Simulation summary

Y2ScInN4 (space group R3m), +1.5% shear strain between [1-100] and [0001]
functional: GGA-PBEsol
m_h* (harmonic average over directions): 0.424 m_e
strain energy per atom: 0.879 meV atom⁻¹
stress in shear: 1.441 GPa